the gas-phase reaction Co(allyl)(CO)3 → Co(CO)3 + allyl
functional: ωB97M-V//PBE0-D3(BJ)
remark: not checked against measurements; unsure, as CCSD(T) disagrees
enthalpy of bond dissociation at 298 K: 208.6 kJ mol⁻¹
free energy change ΔG for the reaction at 298 K, 1 bar: 151 kJ mol⁻¹
free energy change ΔG for the reaction at 500 K, 1 bar: 111 kJ mol⁻¹
free energy change ΔG for the reaction at 700 K, 1 bar: 71 kJ mol⁻¹

the gas-phase ion-pair formation e⁻ + Cu(acac)(CNMe) → Cu(CNMe)⁺ + acac⁻ + e⁻, CNMe: methyl isocyanide, acac: acetylacetonato
functional: PBE0-D3(BJ)//ωB97X-D3(BJ)
remark: not checked against measurements
thermochemical threshold at 0 K: 7.17 eV

F on O's site in amorphous In-Ga-Zn oxide (In:Ga:Zn = 1:2:1), at an O site originally bonded to Ga at 1.88 Å, Zn at 2.03 Å, Zn at 2.12 Å, In at 2.32 Å
functional: HSE06 (relaxed in HSE06)
remark: a learned potential made the glass; not checked against measurements; one site in one model; includes a lasting rearrangement of the glass
trap depth Ec − Et (+/−): -0.45 eV

a-Si3N4 with 4.3 NH2/nm² and 4.3 NH/nm², reaction [C2H3O2]* + Mo(CO)6 → [C2H3O2]Mo(CO)5* + CO at a full inhibitor layer of acetic acid (bound by AcOH + NH2* → C2H3O2* + NH3; 4.3 per nm²), less one molecule per cell,, supercell area of 1.16 nm²
functional: r2SCAN+rVV10
remark: one patch of a glass that a learned potential made; the slab has a lower form
reacting Mo–O bond distance at the saddle point: 2.67 Å
reacting Mo–C bond distance at the saddle point: 2.77 Å

normal spinel magnesium aluminate, Cu substitutional on Al (CuAl)
functional: DD-RSH-CAM
remark: this method missed its lab check
lower end of the stable charge-state range: -2 e

TaC (Fm-3m), randomly placed W atoms on Ta sites, 12.0 per 100 lattice sites, or 24% of the Ta sites, atoms at rest, averaged over directions
functional: LDA + Kubo-Greenwood on PBEsol geometries
remark: not checked against measurements; over 15% unsure, as the sampled cells differ
residual electrical resistivity: 35.6 μΩ-cm
ratio of residual resistivity ρ0 to defect content: 3.0 μΩ cm per % of sites

MoOCl adsorbate on the Si termination of hexagonal MoSi2(10-11)
functional: detailed balance with unit sticking on r2SCAN+rVV10//rev-vdW-DF2
remark: the same calculation in rev-vdW-DF2 missed its lab check on binding energies
log10 of the rate constant for desorption in s⁻¹ at 200 °C: -36.7
log10 of the rate constant for desorption in s⁻¹ at 300 °C: -27.0
log10 of the rate constant for desorption in s⁻¹ at 400 °C: -20.2

the reaction Al(CH3)F2* → AlF2* + CH3* on Al/Ir-terminated IrAl(110)
functional: harmonic transition-state theory on optB88-vdW//rev-vdW-DF2
remark: the same calculation in rev-vdW-DF2 missed its lab check on barriers; an earlier saddle may be higher; only an estimate, as no saddle converged
log10 of the rate constant of the forward reaction in s⁻¹ at 200 °C: 9.0
log10 of the rate constant of the forward reaction in s⁻¹ at 300 °C: 9.6
log10 of the rate constant of the forward reaction in s⁻¹ at 400 °C: 10.0
lg(k_rev/s⁻¹) at 300 °C, site-normalised, unit coverages: 9.1
log10 of the reaction probability per incident gas molecule at 300 °C: 0.0

bare amorphous InGaZnO4, O atom (in ClMoO2; bonded to Mo) of reacted MoO2Cl2 (split into ClMoO2 (on Ga and O) and Cl (on Zn)), coverage 0.86 per nm²
functional: r2SCAN ΔSCF on r2SCAN+rVV10 geometries
remark: its lab check passed, but had no case like this; one small patch, and a learned potential made the glass; other products may be lower; less sure, as electrons probably drifted into a level that the hole pulls down
O 1s binding energy (referenced to the vacuum level of the adsorbate-free surface, calibrated to one measured line): 537.74 eV
ΔBE(O 1s) vs. the substrate peak: 1.71 eV
final-state (screening) contribution to the O 1s binding energy shift from the substrate line: -0.07 eV

the reaction Mo(OH)Cl4* → MoOCl4* + H* on Mo(110)
functional: optB88-vdW//rev-vdW-DF2
remark: this method puts whole depositions too far uphill
reaction energy with each species adsorbed separately: -0.94 eV

gaseous RhOI2⁺, triplet, rearranged, cation of: diiodooxorhodium
functional: ωB97X-D3(BJ)
net atomic charge of rhodium in the Hirshfeld scheme: 0.52 e
net atomic charge of oxygen in the Hirshfeld scheme: -0.15 e
least positive Hirshfeld charge at a single I center: 0.29 e
most positive Hirshfeld charge on a single I atom: 0.34 e
Hirshfeld spin density on Rh: 1.06
Hirshfeld spin density on O: 0.92

Ru(0001) with 1 ML of H in fcc sites, N atom (in C6H18N3Sn; bonded to 2 C and Sn, and to Ru of the surface) of reacted Sn(NMe2)4 (split into C6H18N3Sn (on Ru) and C2H7N (with H from the slab, with no bond to the surface)), θ = 0.99 nm⁻²
functional: r2SCAN on r2SCAN+rVV10 geometries
remark: other products may be lower
atoms-in-molecules (AIM) charge on N in the ground state: -1.14 e
Bader charge of N with the core hole (hole charge included): -1.16 e
screening electrons gained by the adsorbate with the core hole (Bader count, which overstates charge transfer): 0.70

titanium carbide (Fm-3m, no. 225), Mn diffusion via vacancies, occupying the C lattice site, associated with a missing C atom
functional: optB86b-vdW on r2SCAN geometries
remark: not checked against measurements
solute–vacancy binding energy (positive = attractive): 0.10 eV

GeH4 adsorption complex on OH-covered amorphous SiO2, with 4.1 OH groups/nm², undissociated, 0.69 molecules/nm²
functional: r2SCAN+rVV10
remark: one small patch, and a learned potential made the glass; the surface is metastable, as it has a lower form
substrate deformation energy E_def,sub: 0.00 eV
adsorbate distortion energy: 0.00 eV
adsorbate-surface interaction energy relative to the deformed fragments: -0.33 eV
Ec^nl contribution to E_ads: -0.19 eV
adsorption ΔZPE: 0.04 eV
highest adsorbate harmonic frequency: 2180 cm^-1

clean copper (100) surface, ordered monolayer of the thiol C12H23F3S (R-SH → RS* + ½ H2, R = 12,12,12-trifluorododecyl), Γ = 4.51 molecules nm⁻², 2/cell
functional: rev-vdW-DF2
remark: not checked against measurements; without the metal adatoms that real thiolates bind
reaction energy per molecule relative to the uncoated surface and gas-phase molecules (negative = favorable): -2.40 eV
ΔE_rxn per unit area (vs uncoated surface + gas, negative if exothermic): -10.8 eV/nm²

reaction CH* → C* + H* on Si/Ti-terminated C54-TiSi2(131) (axes a < b < c)
functional: rev-vdW-DF2
C-H separation at the saddle point for the dissociating bond: 1.71 Å
abs(ν_imag) at the TS, rigid slab: 1148 cm^-1
q_Bader(ads) at the TS: -1.77 e
ΔZPE‡ (forward): -0.14 eV